Q: What does r²SCAN+rVV10//rev-vdW-DF2 give for CCHCH2CHCCHCHC adsorbed on Pt(111) (remark: the same calculation in rev-vdW-DF2 missed its lab check)?
A: The formation energy (against CH4(g) and H2(g)) is 8.32 eV.

Q: What does HISS give for F_O in amorphous Ga-Zn oxide (Ga:Zn = 5:1) (O site, d(Ga–O) = 1.85, 1.86, 1.96 Å in the defect-free cell, EF = E_CBM, chemical potentials from ½F₂ and ½O₂) (remark: a learned potential made the glass; not checked against measurements; one site in one model; may include the glass's own relaxation; includes a lasting rearrangement of the glass)?
A: The formation energy (charge +1) is 0.34 eV.

Task: estimate the HISS result for N on Si's site near the interface of SiO2 on Si(001) (1.5 Å into the Si from interface 2, at a site bonded to 2 O + 2 Si, Fermi level at the VBM of Si, against N2 molecules and Si) (remark: one site in one model; a nearby site is lower; a lower state of another sort isn't counted; not checked against measurements).
Answer: formation energy (charge -3) 9.37 eV

Task: estimate the RPBE//rev-vdW-DF2 result for Co(cyclo[C(CHCH3)CHCHCHCH])(EtCp) adsorbed on Co/Si-terminated CoSi2(110) (remark: the same calculation in rev-vdW-DF2 missed its lab check).
Answer: formation energy (against Co(s), CH4(g) and H2(g)) 17.69 eV

Q: What does r2SCAN give for oxygen interstitial (O_i) in a-InGaZnO₄ quenched at a rate of 270 K/ps (at a site where it rests at charge 0 as a peroxide ion, with O bonded to Zn at 2.01 Å, Zn at 2.05 Å, In at 2.34 Å, and O bonded to Zn at 2.06 Å, Ga at 2.14 Å, Fermi level at the conduction band minimum, against ½O2) (remark: a learned potential made the glass; not checked against measurements, and a related check on crystals missed; one site in one model; includes a lasting rearrangement of the glass)?
A: The formation energy (charge 0) is 0.74 eV.

Q: What does RPBE//rev-vdW-DF2 give for HCO on Ru(101̄5) with 8.9 preadsorbed O atoms per nm² (in-plane cell area 1.35 nm²) (remark: the same calculation in rev-vdW-DF2 missed its lab check on clean surfaces; the layer rearranges into a higher form than its reference, and a lower one may exist; the search may have missed a lower arrangement of the layer)?
A: The formation energy (against CH4(g), H2O(g) and H2(g)) is 2.10 eV and the change in adsorption energy from the clean surface (positive if weaker) is 0.58 eV.

Q: What does RPBE//rev-vdW-DF2 give for atomic H adsorbed on Ni-terminated δ-Ni₂Si(100) (axes b < a < c) precovered with 6.7 I per nm² (in-plane cell area 1.05 nm²) (remark: the same calculation in rev-vdW-DF2 missed its lab check on clean surfaces)?
A: The formation energy (against H2(g)) is -0.02 eV and the change in adsorption energy from the clean surface (positive if weaker) is 0.17 eV.

Q: What does rev-vdW-DF2 give for Ni(CO)₂ on the Al-terminated (101̄1) surface of Ni₂Al₃ (remark: this method missed its lab check)?
A: The formation energy (against Ni(s), CH4(g), H2O(g) and H2(g)) is 1.87 eV.

Q: What does r2SCAN give for a vacancy on the Si site near the interface of SiO₂ on the polar faces of 4H-polytype SiC, model 3 (5.8 Å into the 4H-SiC from interface 1, the Si face, (0001), of 4H-SiC against SiO2, at a site bonded to 4 C, Fermi level at the VBM of 4H-SiC, against Si) (remark: one site in one model; not checked against measurements)?
A: The formation energy (charge -1) is 8.58 eV, the formation energy (charge -2) is 10.69 eV, the formation energy (charge -3) is 13.25 eV and the formation energy (charge -4) is 16.28 eV.

Q: What does r²SCAN+rVV10//rev-vdW-DF2 give for additional O adatom on Ir(211) already carrying 5.5 O atoms/nm² (in-plane cell area 1.09 nm²) (remark: the same calculation in rev-vdW-DF2 missed its lab check on clean surfaces)?
A: The formation energy (against H2O(g) and H2(g)) is 1.01 eV and the change in adsorption energy from the clean surface (positive if weaker) is 1.24 eV.

Q: What does HSE06 give for a vacant In site close to the coherent, pseudomorphic In₀.₅Ga₀.₅As/InP(001) interface (3.7 Å into the InP from interface 1, at a site bonded to 4 P, Fermi level at the VBM of In0.5Ga0.5As, against tetragonal In) (remark: one site in one model; the defect moves or rebonds away from this site; a hybrid's energy for a metal is a doubtful reference; not checked against measurements)?
A: The formation energy (charge +1) is 3.07 eV and the formation energy (charge 0) is 3.78 eV.

Q: What does r2SCAN give for interstitial O near the interfaces of the Si(001)/SiO₂/HfO₂ stack (0.9 Å into the amorphous HfO2 from interface 2, the first interface of SiO2 with HfO2, bonded to 1 Hf + 1 O + 1 Si at charge 0, bonded to 1 Hf + 2 Si at charge -2, Fermi level at the VBM of Si, against O2 molecules) (remark: one site in one model; includes a wider rearrangement of the stack; not converged with the cell's size; not checked against measurements)?
A: The formation energy (charge 0) is 0.91 eV.

Task: estimate the optB88-vdW//rev-vdW-DF2 result for SiH3SiH2SiH2 adsorbed on Si-terminated PtSi(011) (axes b < a < c) precovered with 6.3 Cl per nm² (1.58 nm² cell) (remark: the same calculation in rev-vdW-DF2 missed its lab check on clean surfaces).
Answer: formation energy (against SiH4(g) and H2(g)) 0.10 eV and change in adsorption energy from the clean surface (positive if weaker) 1.18 eV

Q: What does HSE06 give for V_Ga near the HfO₂/GaAs(110) interface (5.0 Å into the GaAs from interface 2, the lower (110) face of GaAs against HfO2, at a site bonded to 4 As, Fermi level at the VBM of GaAs, against α-Ga) (remark: one site in one model; the defect moves or rebonds away from this site; a hybrid's energy for a metal is a doubtful reference; not checked against measurements)?
A: The formation energy (charge +3) is 3.31 eV, the formation energy (charge +2) is 3.52 eV, the formation energy (charge +1) is 3.11 eV and the formation energy (charge 0) is 3.93 eV.

Task: estimate the r2SCAN result for extra O atom at an interstitial site near the amorphous HfO₂/amorphous SiO₂ interface (1.3 Å into the amorphous HfO2 from interface 1, bonded to 3 Hf at charge +1, bonded to 1 Hf + 1 Si at charge -2, Fermi level at the VBM of amorphous HfO2, against O2 molecules) (remark: one site in one model; includes a wider rearrangement of the stack; not converged with the cell's size; its depth differs with its charge; not checked against measurements).
Answer: formation energy (charge -1) 2.36 eV and formation energy (charge -2) 2.74 eV

Task: estimate the optB88-vdW//rev-vdW-DF2 result for CH₂CH₂OH on Rh(111) with 9.9 preadsorbed F atoms per nm² (in-plane cell area 1.01 nm²) (remark: the same calculation in rev-vdW-DF2 missed its lab check on clean surfaces).
Answer: formation energy (against CH4(g), H2O(g) and H2(g)) 0.79 eV and change in adsorption energy from the clean surface (positive if weaker) -0.56 eV